Crystal  Space group  Functional  Formation energy [eV/atom]
Y3AgN  Imma  DFT (r2SCAN)  -0.92
Co5CuGa6  P2/m  DFT (r2SCAN)  -0.15
V2NiPd6  Fmmm  DFT (r2SCAN)  -0.24
Na2CaVO(PO4)2  Pnma  r²SCAN+U  -2.75
Ti3Mn  P4/mmm  DFT (r2SCAN)  -0.01
LaScNi2Al4  Amm2  DFT (r2SCAN)  -0.58
TiFe4Pt  F-43m  DFT (r2SCAN)  -0.25
La8FeNi2  C2/m  DFT (r2SCAN)  0.00
Li2PdI6  P-31m  r²SCAN+rVV10  -0.68
ScRhAl2  Cmcm  DFT (r2SCAN)  -0.86
Cs3Rb2KAs2  P3m1  r²SCAN+rVV10  -0.44
Ti3CrRh2  Cmmm  DFT (r2SCAN)  -0.59